Simulation summary

## Ag₂ZnSiS₄ (#7)
HSE06 results
shortest distance from Zn to its first shell of neighbours: 2.341 Å
longest distance from Zn to its first shell of neighbours: 2.375 Å

## SnZnGe₂O₆ (#146), R3 atomic arrangement with 100% mixed pairs
PBEsol results
calculated band gap: 0.00 eV